Calculated properties

We ran SevenNet-l3i5 (machine-learned potential) on Co3Cu3Al2 (space group R-3m) and found that its mean atomic volume is 11.9 Å3/atom.
We ran PBE on SSe<sub>5</sub>Sn<sub>6</sub> (space group P2/m, monoclinic) and found that its mean atomic volume is 27.4 Å3/atom.